{"formula": "amorphous Ga2O3", "case": "Ga atom (bonded to 5 O at 1.82 to 2.23 Å), defect-free, quenched sample 3", "xc": "r2SCAN with semicore states", "remark": "such values missed their lab check; a learned potential made the glass", "⁷¹Ga quadrupole coupling C_Q (eQV_zz/h) [MHz]": -22.0}
{"formula": "In-Ga-Zn oxide (amorphous, 1:2:1 metal atomic ratio)", "case": "Ga atom (bonded to 4 O at 1.80 to 1.86 Å), sample 2, generated by quenching, no defect introduced", "xc": "HSE06 on r2SCAN geometries", "remark": "such values missed their lab check; a learned potential made the glass", "⁷¹Ga quadrupole coupling C_Q (eQV_zz/h) [MHz]": -12.7}
{"formula": "amorphous InGaZnO4", "case": "Ga atom (bonded to 4 O; 3.08 Å from the defect) at interstitial H (charge -1; as a hydroxyl; nearest metals In at 2.5 Å, In at 2.5 Å, In at 2.6 Å, Zn at 2.9 Å and Ga at 3.1 Å)", "xc": "HSE06 on r2SCAN geometries", "remark": "such values missed their lab check; a learned potential made the glass; metals trap two of the electrons, and in HSE06 such forms are almost never as stable as charge +1; includes a lasting rearrangement of the glass", "⁷¹Ga quadrupole coupling C_Q (eQV_zz/h) [MHz]": 13.3}
{"formula": "non-crystalline In-Ga oxide of metal composition In:Ga = 1:5", "case": "Ga atom (neighbours O at 1.96, 2.02, 2.04, 2.06 and 2.23 Å; H at 1.61 Å; nearest metal Ga at 2.99 Å; 1.61 Å from the defect) at interstitial H (charge -1; as H on metal; nearest metals Ga at 1.6 Å, Ga at 2.6 Å, Ga at 3.1 Å, Ga at 3.2 Å and Ga at 3.3 Å)", "xc": "HSE06 on r2SCAN geometries", "remark": "such values missed their lab check; a learned potential made the glass; usually not the lowest form at this charge", "⁷¹Ga quadrupole coupling C_Q (eQV_zz/h) [MHz]": -15.4, "asymmetry parameter η of the electric field gradient tensor": 0.25}
{"formula": "In-Ga-Zn oxide (amorphous, 3:2:1 metal atomic ratio)", "case": "Ga atom (bonded to 4 O; 2.98 Å from the defect) at interstitial H (charge -1; as a hydroxyl; nearest metals Zn at 2.5 Å, Ga at 2.5 Å, In at 2.7 Å, In at 2.8 Å and Ga at 3.0 Å)", "xc": "LAK on r2SCAN geometries", "remark": "such values missed their lab check; a learned potential made the glass; metals trap two of the electrons, and in HSE06 such forms are almost never as stable as charge +1", "⁷¹Ga quadrupole coupling C_Q (eQV_zz/h) [MHz]": -14.5}
{"formula": "amorphous Ga-Zn oxide (Ga:Zn = 5:1)", "case": "Ga atom (bonded to 4 O; 2.90 Å from the defect) at interstitial H (charge -1; as H on metal; nearest metals Ga at 1.7 Å, Ga at 2.0 Å, Ga at 2.2 Å, Ga at 2.7 Å and Ga at 2.9 Å)", "xc": "HSE06 on r2SCAN geometries", "remark": "such values missed their lab check; a learned potential made the glass; usually not the lowest form at this charge", "⁷¹Ga quadrupole coupling C_Q (eQV_zz/h) [MHz]": -19.0}
{"formula": "In-Ga-Zn oxide (amorphous, 1:3:6 metal atomic ratio)", "case": "Ga atom (bonded to 5 O at 1.88 to 2.06 Å), sample 3, generated by quenching, no defect introduced", "xc": "HSE06 on r2SCAN geometries", "remark": "such values missed their lab check; a learned potential made the glass", "⁷¹Ga quadrupole coupling C_Q (eQV_zz/h) [MHz]": -6.7}
{"formula": "In-Ga-Zn oxide (amorphous, 3:1:2 metal atomic ratio)", "case": "Ga atom (bonded to 4 O; 3.40 Å from the defect) at interstitial H (charge -1; as H on metal; nearest metals Zn at 1.6 Å, Zn at 1.7 Å, Ga at 3.1 Å, In at 3.3 Å and In at 3.3 Å)", "xc": "r²SCAN", "remark": "such values missed their lab check; a learned potential made the glass; usually not the lowest form at this charge", "⁷¹Ga quadrupole coupling C_Q (eQV_zz/h) [MHz]": 10.6, "asymmetry parameter η of the electric field gradient tensor": 0.53}
{"formula": "In-Ga-Zn oxide (amorphous, 5:1:3 metal atomic ratio)", "case": "Ga atom (bonded to 4 O at 1.82 to 1.88 Å) (the higher in coupling of 2 such), sample 1, generated by quenching, no defect introduced", "xc": "LAK on r2SCAN geometries", "remark": "such values missed their lab check; a learned potential made the glass", "⁷¹Ga quadrupole coupling C_Q (eQV_zz/h) [MHz]": 13.4}
{"formula": "non-crystalline Ga-Zn oxide of metal composition Ga:Zn = 2:1", "case": "Ga atom (bonded to 4 O; 3.78 Å from the defect) at an O vacancy holding two H (charge 0; as two H on metals; the missing O was bonded to 3 Ga; nearest metals Ga at 1.9 Å, Ga at 2.0 Å, Ga at 2.4 Å, Ga at 3.3 Å and Ga at 3.4 Å)", "xc": "LAK on r2SCAN geometries", "remark": "such values missed their lab check; a learned potential made the glass", "⁷¹Ga quadrupole coupling C_Q (eQV_zz/h) [MHz]": 28.5}
{"formula": "In-Ga-Zn oxide (amorphous, 2:1:1 metal atomic ratio)", "case": "Ga atom (neighbours O at 1.81, 1.82 and 1.91 Å; H at 1.57 Å; nearest metal Ga at 2.85 Å; 1.57 Å from the defect) at an O vacancy holding two H (charge 0; as two H on metals; the missing O was bonded to 1 In, 1 Ga and 2 Zn; nearest metals In at 1.9 Å, Ga at 2.0 Å, Zn at 2.1 Å, Zn at 2.2 Å and Zn at 3.6 Å)", "xc": "r²SCAN", "remark": "such values missed their lab check; a learned potential made the glass; the sign means little, as η is near 1", "⁷¹Ga quadrupole coupling C_Q (eQV_zz/h) [MHz]": 21.1, "asymmetry parameter η of the electric field gradient tensor": 0.92}
{"formula": "non-crystalline In-Ga oxide of metal composition In:Ga = 1:1", "case": "Ga atom (bonded to 4 O; 3.57 Å from the defect) at an O vacancy (charge +2; the missing O was bonded to 2 In and 1 Ga; nearest metals In at 2.1 Å, In at 2.7 Å, Ga at 3.0 Å, Ga at 3.1 Å and Ga at 3.2 Å)", "xc": "r²SCAN", "remark": "such values missed their lab check; a learned potential made the glass; includes a lasting rearrangement of the glass", "⁷¹Ga quadrupole coupling C_Q (eQV_zz/h) [MHz]": -16.7, "asymmetry parameter η of the electric field gradient tensor": 0.73}